Crystal, Space group, System, Functional, Computed band gap E_g [eV]
CrIr2Pd(11-20) surface, R-3m, film thickness 5.4 Å, HSE06, 0.00